Simulation summary

We ran r2SCAN+rVV10 on a shorted capacitor of wurtzite Al0.67Sc0.33N (0001) between Pt(111) electrodes (8 cation planes thick, ordered alloy with zigzag chains of the rarer cation, fcc Pt strained to fit the film, abrupt single-domain model, with 1 N removed and 1 O added for each outermost cation at its top interface, polarized away from the top interface, planes counted from the interface that the polarization points away from) (remark: not checked against measurements) and found that its layer-resolved density of states at EF for cation layer 7 is 0.012 per eV per cation and its layer-resolved density of states at EF for cation layer 8 is 0.021 per eV per cation.